DFT results

triclinic Sr(AsF6)F (No. 2) was studied in r2SCAN, where its shear modulus equals 13.0 GPa, its Young's modulus equals 34.5 GPa, its Poisson ratio equals 0.33, its density equals 3.94 g/cm³, its hydrostatic bulk modulus equals 30.4 GPa and its universal anisotropy index equals 5.5.
Within r2SCAN+rVV10, rhombohedral CaIn2Sb2 (No. 166) is found to have a shear modulus of 24.2 GPa, a Young's modulus of 61.2 GPa, a Poisson ratio of 0.27, a density of 5.37 g/cm³, a hydrostatic bulk modulus of 43.7 GPa and a universal anisotropy index of 0.63.
ScMgAgAl (F-43m) was studied in r2SCAN, where its shear modulus equals 36.8 GPa, its Young's modulus equals 94.9 GPa, its Poisson ratio equals 0.29, its density equals 4.48 g/cm³, its hydrostatic bulk modulus equals 75.6 GPa and its universal anisotropy index equals 3.1.
monoclinic Sr3Au4In7 (No. 12) was studied in r2SCAN, where its shear modulus equals 24.1 GPa, its Young's modulus equals 63.6 GPa, its Poisson ratio equals 0.32, its density equals 8.81 g/cm³, its hydrostatic bulk modulus equals 59.6 GPa and its universal anisotropy index equals 0.61.